formula, case, functional, remark, 10 eV total electron ionisation (EI) cross-section [Å²], 12 eV total electron ionisation (EI) cross-section [Å²], 15 eV total electron ionisation (EI) cross-section [Å²], 20 eV total electron ionisation (EI) cross-section [Å²], 30 eV total electron ionisation (EI) cross-section [Å²], 50 eV total electron ionisation (EI) cross-section [Å²]
gaseous Se(SH)2, name: bis(sulfanyl)selenium, binary-encounter-Bethe (BEB) theory on G0W0 levels//ωB97X-D3(BJ), not checked against measurements, 0.157, 1.27, 3.33, 6.59, 10.6, 13.0
gaseous AuCl(C2H4), name: chloro(ethylene)gold, binary-encounter-Bethe (BEB) theory on G0W0 levels//ωB97X-D3(BJ), not checked against measurements, 0.0264, 0.829, 2.85, 6.30, 11.1, 14.8
gaseous BMe2(dmae), name: (2-dimethylaminoethoxy)dimethylborane, binary-encounter-Bethe (BEB) theory on Hartree-Fock orbitals with an ωB97M-V threshold, not checked against measurements, 0.218, 0.565, 2.06, 6.42, 13.5, 19.7
gaseous FeI2(CO)4, name: tetracarbonyldiiodoiron, binary-encounter-Bethe (BEB) theory on G0W0 levels//ωB97X-D3(BJ), not checked against measurements, 0.651, 2.70, 5.67, 10.2, 17.7, 23.7
gaseous ZnH(SMe), name: hydrido(methanethiolato)zinc, binary-encounter-Bethe (BEB) theory on G0W0 levels//ωB97X-D3(BJ), not checked against measurements, 0.198, 0.919, 2.31, 4.72, 7.97, 10.4
gaseous SnCl2(NH3), name: amminedichlorotin, binary-encounter-Bethe (BEB) theory on G0W0 levels//ωB97X-D3(BJ), not checked against measurements, 0.160, 1.06, 3.52, 7.09, 11.6, 14.7
gaseous CrMe2, name: dimethylchromium, binary-encounter-Bethe (BEB) theory on G0W0 levels//ωB97X-D3(BJ), not checked against measurements, 0.325, 1.09, 2.61, 5.24, 8.69, 11.2
gaseous Si(vinyl)Cl, name: chloro(vinyl)silicon, binary-encounter-Bethe (BEB) theory on G0W0 levels//ωB97X-D3(BJ), not checked against measurements, 0.184, 0.749, 2.47, 5.37, 9.24, 12.0
gaseous Re(O)H, name: hydridooxorhenium, binary-encounter-Bethe (BEB) theory on G0W0 levels//ωB97X-D3(BJ), not checked against measurements; a ground state's spin is unsure, 0.350, 0.953, 2.03, 3.90, 6.13, 7.74
gaseous TiCpCl2, name: dichloro(cyclopentadienyl)titanium, binary-encounter-Bethe (BEB) theory on G0W0 levels//ωB97X-D3(BJ), not checked against measurements, 0.127, 0.955, 3.78, 8.77, 15.7, 21.0
gaseous LaEtCl2, name: dichloro(ethyl)lanthanum, binary-encounter-Bethe (BEB) theory on G0W0 levels//ωB97X-D3(BJ), not checked against measurements, 0.255, 1.22, 4.10, 8.55, 14.3, 18.6
gaseous SnH2(CO), name: carbonyldihydridotin, binary-encounter-Bethe (BEB) theory on G0W0 levels//ωB97X-D3(BJ), not checked against measurements, 0.475, 1.32, 2.64, 4.51, 6.92, 8.35